SnSiC2 (P3m1), -1.5% biaxial strain in the (0001) plane by RPBE+D3 -> energy relative to the unstrained cell 7.900 meV/atom, mean in-plane stress, positive in tension -6.338 GPa
trigonal Sc2Ge2Te5 (P-3m1), biaxial ε∥ = -0.75%, (0001) plane by rev-vdW-DF2 -> energy relative to the unstrained cell 0.899 meV/atom, mean in-plane stress, positive in tension -0.640 GPa
trigonal MgZn2O3 (P3m1), biaxial ε∥ = -0.75%, (0001) plane by rigid-ion Morse (force field) -> energy relative to the unstrained cell 1.012 meV/atom, mean in-plane stress, positive in tension -1.860 GPa
tetragonal Sr2HfSnO6 (I4/m), uniaxial [110] strain of -1% by SevenNet-0+D3(BJ) (machine-learned potential) -> energy relative to the unstrained cell 0.947 meV/atom, uniaxial stress, positive in tension -2.247 GPa